barium gallium bismuth phosphide (Ba2GaBiP) (P21/m) | r2SCAN+rVV10 | elastic tensor component C11: 47.3 GPa | elastic tensor component C12: 12.4 GPa | elastic tensor component C13: 20.3 GPa | elastic tensor component C22: 36.2 GPa | elastic tensor component C23: 26.2 GPa | elastic tensor component C33: 55.4 GPa
indium tin antimonide (InSnSb) (P3m1) | r2SCAN+rVV10 | elastic tensor component C11: 77.8 GPa | elastic tensor component C12: 15.4 GPa | elastic tensor component C13: 33.9 GPa | elastic tensor component C33: 61.2 GPa | elastic tensor component C44: 31.9 GPa | elastic tensor component C14: -14.9 GPa
Mn2Ga2Sn (C2/m) | r2SCAN | elastic tensor component C11: 109 GPa | elastic tensor component C12: 51.9 GPa | elastic tensor component C13: 5.2 GPa | elastic tensor component C22: 126 GPa | elastic tensor component C23: 19.0 GPa | elastic tensor component C33: 189 GPa
Rh5PtIn6 (Cmmm) | r2SCAN | elastic tensor component C11: 249 GPa | elastic tensor component C12: 114 GPa | elastic tensor component C13: 149 GPa | elastic tensor component C22: 248 GPa | elastic tensor component C23: 149 GPa | elastic tensor component C33: 207 GPa
C9H7BrCuN3O2 (P-1) | r2SCAN+rVV10 | elastic tensor component C45: -17.6 GPa | elastic tensor component C46: -10.8 GPa | elastic tensor component C56: 12.1 GPa
intermetallic Mg2Hf2Rh3 (R-3m) | r2SCAN | elastic tensor component C11: 214 GPa | elastic tensor component C12: 93.2 GPa | elastic tensor component C13: 73.4 GPa | elastic tensor component C33: 151 GPa | elastic tensor component C44: 40.1 GPa | elastic tensor component C14: 17.2 GPa
yttrium palladium silicide (Y2Pd2Si) (C2/c) | r2SCAN | elastic tensor component C11: 168 GPa | elastic tensor component C12: 82.2 GPa | elastic tensor component C13: 81.2 GPa | elastic tensor component C22: 127 GPa | elastic tensor component C23: 107 GPa | elastic tensor component C33: 145 GPa
Ta2P (Pnnm) | r2SCAN | elastic tensor component C44: 151 GPa | elastic tensor component C55: 133 GPa | elastic tensor component C66: 92.1 GPa